Simulation summary

Tetrakis(dimethylamido)hafnium adsorbed on a full inhibitor layer of FC6H4NH2 (bound by FC6H4NH2 + OH* → C6H5NF* + H2O; 3.3 per nm²) on amorphous HfO2 with 6.7 OH per nm² (1.19 nm² cell) was studied in r2SCAN+rVV10 (remark: one patch of a glass that a learned potential made), where its min. d(H···H) between adsorbate and inhibitor equals 2.10 Å, its z(Hf, precursor) − z(top heavy atom, undisturbed layer) equals 0.6 Å and its adsorbate net charge from Bader analysis equals 0.04 e.

Tetrakis(dimethylamido)hafnium adsorbed on a full inhibitor layer of 1-hexene (bound by BuCHCH2 → C6H11* + ½ H2; 4.4 per nm²) on bare Ru(0001) (1.57 nm² cell) was studied in r2SCAN+rVV10, where its min. d(H···H) between adsorbate and inhibitor equals 2.16 Å, its z(Hf, precursor) − z(top heavy atom, undisturbed layer) equals 1.6 Å and its adsorbate net charge from Bader analysis equals 0.02 e.

(1-ethyl-1,4-cyclohexadiene)(ethylbenzene)ruthenium adsorbed on a full inhibitor layer of butanethiol (bound by BuSH → C4H9S* + ½ H2; 6.1 per nm²) on bare Cu(111) (1.48 nm² cell) was studied in r2SCAN+rVV10, where its min. d(H···H) between adsorbate and inhibitor equals 2.22 Å, its z(Ru, precursor) − z(top heavy atom, undisturbed layer) equals 4.2 Å and its adsorbate net charge from Bader analysis equals 0.00 e.

Within r2SCAN+rVV10, (cyclopentadienyl)tris(dimethylamido)hafnium adsorbed on a full inhibitor layer of octylphosphonic acid (bound by OctPO3H2 + OH* → PC8H18O3* + H2O; 4.1 per nm²) on a-SiO2 with an OH site density of 4.1 sites/nm² (surface cell area 1.45 nm²) (remark: one patch of a glass that a learned potential made; the slab has a lower form) is found to have a min. d(H···H) between adsorbate and inhibitor of 2.26 Å, a z(Hf, precursor) − z(top heavy atom, undisturbed layer) of 1.8 Å and an adsorbate net charge from Bader analysis of 0.01 e.

Dicobalt hexacarbonyl tert-butylacetylene adsorbed on a full inhibitor layer of aniline (bound by aniline → C6H6N* + ½ H2; 4.5 per nm²) on bare TiN(100) slab (surface cell area 1.78 nm²) was studied in r2SCAN+rVV10, where its min. d(H···H) between adsorbate and inhibitor equals 2.29 Å, its z(Co, precursor) − z(top heavy atom, undisturbed layer) equals 3.8 Å and its adsorbate net charge from Bader analysis equals -0.02 e.

Tetrakis(dimethylamido)hafnium adsorbed on a full inhibitor layer of benzoic acid (bound by PhCOOH → C7H5O2* + ½ H2; 2.0 per nm²) on clean W(110) (surface cell area 1.48 nm²) was studied in r2SCAN+rVV10, where its min. d(H···H) between adsorbate and inhibitor equals 2.21 Å, its z(Hf, precursor) − z(top heavy atom, undisturbed layer) equals 3.8 Å and its adsorbate net charge from Bader analysis equals 0.04 e.

Within r2SCAN+rVV10, tris(tert-butoxy)(hydroxy)silane adsorbed on a full inhibitor layer of butanethiol (bound by BuSH → C4H9S* + ½ H2; 5.9 per nm²), less one molecule per cell, on clean Mo(110) (surface cell area 1.54 nm²) is found to have a min. d(H···H) between adsorbate and inhibitor of 2.01 Å, a z(Si, precursor) − z(top heavy atom, undisturbed layer) of 2.4 Å and an adsorbate net charge from Bader analysis of 0.00 e.

Within r2SCAN+rVV10, tricarbonyl(trimethylenemethane)ruthenium adsorbed on a full inhibitor layer of (dimethylamino)trimethylsilane (bound by SiMe3(NMe2) → SiC5H14N* + H*; 2.7 per nm²), less one molecule per cell, on bare CoSi2(111), ending in a Si-Co-Si trilayer (1.10 nm² cell) is found to have a min. d(H···H) between adsorbate and inhibitor of 2.09 Å, a z(Ru, precursor) − z(top heavy atom, undisturbed layer) of -0.5 Å and an adsorbate net charge from Bader analysis of -0.05 e.

Bis(ethylcyclopentadienyl)ruthenium adsorbed on a full inhibitor layer of (dimethylamino)trimethylsilane (bound by SiMe3(NMe2) + H* → SiC3H9* + C2H7N; 2.5 per nm²), less one molecule per cell, on amorphous Si2N2O surface terminated with 1.7 NH2, 3.4 OH and 3.4 NH groups per nm² (surface cell area 1.18 nm²) was studied in r2SCAN+rVV10 (remark: one patch of a glass that a learned potential made; the slab has a lower form), where its min. d(H···H) between adsorbate and inhibitor equals 2.14 Å, its z(Ru, precursor) − z(top heavy atom, undisturbed layer) equals 1.0 Å and its adsorbate net charge from Bader analysis equals 0.00 e.

Within r2SCAN+rVV10, tetrakis(dimethylamido)hafnium adsorbed on a full inhibitor layer of benzoic acid (bound by PhCOOH + NH2* → C7H5O2* + NH3; 4.3 per nm²), less one molecule per cell, on amorphous Si3N4 with 4.3×10¹⁴ cm⁻² NH2 and 4.3×10¹⁴ cm⁻² NH (surface cell area 1.16 nm²) (remark: one patch of a glass that a learned potential made; the slab has a lower form) is found to have a min. d(H···H) between adsorbate and inhibitor of 2.19 Å, a z(Hf, precursor) − z(top heavy atom, undisturbed layer) of 2.1 Å and an adsorbate net charge from Bader analysis of 0.00 e.

Within r2SCAN+rVV10, bis(ethylcyclopentadienyl)ruthenium adsorbed on a full inhibitor layer of butylphosphonic acid (bound by BuPO3H2 + OH* → PC4H10O3* + H2O; 3.8 per nm²), less one molecule per cell, on disordered RuO2 adlayer on Ru(0001) with surface OH coverage of 3.8 per nm² (model of native RuOx on Ru) (surface cell area 1.57 nm²) (remark: one patch of a glass that a learned potential made; the reference layer relaxed to a lower form) is found to have a min. d(H···H) between adsorbate and inhibitor of 2.07 Å, a z(Ru, precursor) − z(top heavy atom, undisturbed layer) of -0.2 Å and an adsorbate net charge from Bader analysis of 0.23 e.